DFT results

With r²SCAN, we obtain for Zr₃WN₆ (#206) a magnetization M of 0.0 μ_B/atom.

With r2SCAN+rVV10, we obtain for Sc3GeSe2 (Fddd) a magnetization M of 0.0 μ_B/atom.

Calculations on YFe₂B₆ (#71) with r²SCAN yield a magnetization M of 0.0 μ_B/atom.

Calculations on In₆TeO₁₂ (#148) with r²SCAN yield a magnetization M of 0.0 μ_B/atom.